First-principles data

Within PET-MAD-S 1.6 (machine-learned potential), CdZn4S3Te2 in R3m is found to have a K_0 of 58 GPa.
Within SevenNet-l3i5 (machine-learned potential), Ga3AlLi4O8 in P1, #1 is found to have a K_0 of 85 GPa.
Within GFN1-xTB (tight binding), Sn3Ge9Si4 in P3m1 is found to have a K_0 of 67 GPa.
Within PET-MAD-S 1.6 (machine-learned potential), Y3SeS2 in Immm, #71 is found to have a K_0 of 86 GPa.
Within PBEsol, Ta4N4SeS3 in I4mm, #107 is found to have a K_0 of 217 GPa.
Within PET-OMat-S (machine-learned potential), NiIrGeSi in Pmc2_1, #26 is found to have a K_0 of 169 GPa.
GaAl2In3N6 in P31m, #157 was studied in PET-OMat-S (machine-learned potential), where its K_0 equals 144 GPa.
SiGe7 in P-43m, #215 was studied in GFN1-xTB (tight binding), where its K_0 equals 69 GPa.
Within PBEsol, Ga2Tl2Te3Se in Fmm2, #42 is found to have a K_0 of 29 GPa.
InAl3Mg2S8 in R-3m, #166 was studied in PET-OMAD-S (machine-learned potential), where its K_0 equals 77 GPa.
LuScOs4 in P63mc was studied in PET-OMat-S (machine-learned potential), where its K_0 equals 224 GPa.
CuSnPF in P4/mmm, #123 was studied in AM05, where its K_0 equals 78 GPa.